First-principles data

r2SCAN gives CsC3ON3 (P21/c) a mean electron mass of 14.00 electron masses. r2SCAN predicts that BaPdCu2 (R3m) has a permittivity at 633 nm (ε1) of -2.4 and a permittivity at 633 nm (ε2) of 9.2.